{"formula": "monoclinic Al2 As5 B4 P1", "sg": "Cm", "xc": "GGA-PBEsol", "remark": "doubtful: it relaxed to a cell whose proportions differ from the given one's by over 8%", "density of states within about 0.4 eV of the Fermi energy [states/eV per atom]": 0.105, "energy relative to the composition-weighted average of AlB2As3 and AlB2P3 in their P3m1 forms [meV per atom]": 11.51}